{"formula": "low-density a-InGaZnO4 model with ρ = 5.24 g·cm⁻³", "case": "O atom (bonded to 1 Ga and 2 Zn at 1.84 to 1.95 Å), pristine structure from quench run 7", "xc": "r2SCAN", "remark": "such values missed their lab check; a learned potential made the glass", "electric quadrupole coupling constant C_Q of the O-17 nucleus [MHz]": 5.52, "quadrupolar asymmetry parameter η_Q": 0.59}
{"formula": "glassy Ga2O3", "case": "O atom (bonded to 3 Ga at 1.84 to 2.10 Å), pristine structure from quench run 2", "xc": "r2SCAN", "remark": "such values missed their lab check; a learned potential made the glass", "electric quadrupole coupling constant C_Q of the O-17 nucleus [MHz]": 3.78, "quadrupolar asymmetry parameter η_Q": 0.09}
{"formula": "amorphous indium gallium zinc oxide with an atomic ratio of In:Ga:Zn = 2:1:1", "case": "O atom (bonded to 3 In and 1 Zn; to 3 In without the defect; 3.76 Å from the defect) at an O vacancy (charge +2; the missing O was bonded to 2 In and 1 Ga; nearest metals In at 2.3 Å, Ga at 2.4 Å, In at 2.4 Å, In at 2.7 Å and Ga at 3.5 Å)", "xc": "r2SCAN", "remark": "such values missed their lab check; a learned potential made the glass; includes a lasting rearrangement of the glass", "electric quadrupole coupling constant C_Q of the O-17 nucleus [MHz]": -1.03, "quadrupolar asymmetry parameter η_Q": 0.56}
{"formula": "amorphous In-Ga-Zn oxide (In:Ga:Zn = 4:2:3)", "case": "O atom (bonded to 1 In and 3 Zn; 2.87 Å from the defect) at interstitial H (charge -1; as a hydroxyl; nearest metals Zn at 2.7 Å, Ga at 2.7 Å, Zn at 2.7 Å, In at 2.8 Å and In at 3.0 Å)", "xc": "r2SCAN", "remark": "such values missed their lab check; a learned potential made the glass; metals trap two of the electrons, and in HSE06 such forms are almost never as stable as charge +1; includes a lasting rearrangement of the glass", "electric quadrupole coupling constant C_Q of the O-17 nucleus [MHz]": 2.25, "quadrupolar asymmetry parameter η_Q": 0.68}
{"formula": "amorphous indium gallium zinc oxide with an atomic ratio of In:Ga:Zn = 3:2:1", "case": "O atom (bonded to 2 In and 1 Ga; 3.22 Å from the defect) at interstitial H (charge -1; as a hydroxyl; nearest metals In at 2.6 Å, In at 2.7 Å, In at 2.9 Å, In at 2.9 Å and Ga at 3.2 Å)", "xc": "LAK on r2SCAN geometries", "remark": "such values missed their lab check; a learned potential made the glass; it may ionize in a larger cell; metals trap two of the electrons, and in HSE06 such forms are almost never as stable as charge +1", "electric quadrupole coupling constant C_Q of the O-17 nucleus [MHz]": 5.35}
{"formula": "amorphous In-Ga-Zn oxide (In:Ga:Zn = 5:1:6)", "case": "O atom (bonded to 1 Ga and 2 Zn; 3.28 Å from the defect) at an O vacancy (charge 0; the missing O was bonded to 3 In and 1 Zn; nearest metals In at 1.5 Å, Zn at 1.8 Å, In at 2.3 Å, In at 2.9 Å and Zn at 3.3 Å)", "xc": "r2SCAN", "remark": "such values missed their lab check; a learned potential made the glass; the sign means little, as η is near 1", "electric quadrupole coupling constant C_Q of the O-17 nucleus [MHz]": -4.24, "quadrupolar asymmetry parameter η_Q": 0.99}